DFT results

[ensemble Monte Carlo (on r2SCAN's valleys corrected by HSE06)] Mg3Si2Te6 (R-3), bands: hse06, direction: fastest, kelvin: 300, field: 100, length: 50: maximum of the electron velocity–field curve = 1.21 10⁷ cm/s, field required for 90% of maximum electron velocity = 37 kV/cm, electric field at peak electron drift velocity = 48 kV/cm, electron velocity roll-off from the peak field Ep to 2E_p = 35 %, electron drift velocity under an applied field of 100 kV/cm = 0.76 10⁷ cm/s, average electron energy at 100 kV/cm = 0.505 eV
[r2SCAN+rVV10] NaCu3S2 (P-3m1): magnetic moment per atom = 0.00 μB/atom